DFT results

Within r2SCAN+rVV10, a surface Mo atom (bonded to 10 Mo, and to C of the adsorbate; level with the adsorbate-free surface's top heavy atom) beside intact adsorbed Hf(NEt2)4 on bare Mo(110) (coverage 0.65 per nm²) is found to have a shortest Mo-Mo bond distance of 2.66 angstrom, a d_max(Mo–Mo) of 3.16 angstrom and a Mo–C bond length to the adsorbate of 2.66 angstrom.